Q: What does MS1 give for a thin (001)-oriented layer of PtCu2 (≈11 Å thick, Cu → Ni substitution at the outermost Cu sites)?
A: The net magnetization is 0.26 μB/atom.

Task: estimate the SOGGA result for the (0 0 1) face of BaIrAs2 [Cmcm] (6.8 Å thick layer).
Answer: work function Φ 3.31 eV

Task: estimate the PET-OMat-S (machine-learned potential) result for a neutral Te vacancy (next to 1 Au and 3 Ni) in AuNi5Te8 [I-4m2] (28-atom host supercell, chemical potentials taken from the elemental phases).
Answer: E_form 1.11 eV

Q: What does SCAN+rVV10 give for a Sn atom occupying an Al lattice site (site 3 of 4) in Ga3Al4As2Sb5 [P1] (substituted fraction x = 1/8) (remark: doubtful: it includes the strain energy of another functional's geometry)?
A: The energy of substitution is 1.26 eV.

Task: estimate the r2SCAN+D3(BJ)-ATM result for an O atom occupying a C lattice site in HfZrC [P3m1] (substituted fraction x = 1/9).
Answer: density of electronic states g(E) within roughly 0.4 eV on either side of the Fermi level 0.716 states/eV per atom

Q: What does DFT-HSE06 give for a neutral B vacancy (3-fold site) in MoMn2B4 [Immm] (35-atom host supercell, chemical potentials taken from the elemental phases) (remark: doubtful: it includes the strain energy of another functional's geometry)?
A: The E_form is 0.15 eV.

Q: What does optB88-vdW give for a neutral Zn vacancy in ScZnCrO4 [Imma] (28-atom host supercell, chemical potentials taken from the elemental phases) (remark: doubtful: it includes the strain energy of another functional's geometry)?
A: The E_form is 3.46 eV.

Q: What does DFT-r2SCAN give for InCu3O2 [Ibam]?
A: The ΔEf is -0.50 eV per atom.

Q: What does SCAN+rVV10 give for the (0 1 0) face of In2GaP2As [Cm] (10.2 Å thick layer)?
A: The calculated smallest valence-to-conduction band gap at the same k-point is 1.328 eV.

Task: estimate the DFT-HSE06 result for vacancy-ordered double perovskite rubidium hexachlorozirconate [Fm-3m].
Answer: calculated band-gap energy 5.03 eV

Task: estimate the DFT-r2SCAN result for As substituting for Se (next to 3 Li, 2 Mn and 1 Sc) in Li2ScMnSe4 [P2/m] (1 in 16).
Answer: density of electronic states g(E) within roughly 0.4 eV on either side of the Fermi level 0.203 states/eV per atom, spin polarisation in the vicinity of the Fermi level 85.54 %, total magnetization of the cell 15 Bohr magnetons and maximum local spin moment 4.043 Bohr magnetons

Task: estimate the DFT-PBEsol result for Ti2VIr3 [P4/mmm].
Answer: density of electronic states g(E) within roughly 0.2 eV on either side of the Fermi level 1.105 states/eV per atom, isotropic shear modulus μ (Hill approximation) 92.75 GPa, Young's modulus E in the Hill approximation 249.2 GPa, elastic stiffness c11 431.4 GPa, elastic stiffness c12 154.6 GPa and elastic stiffness c13 205.1 GPa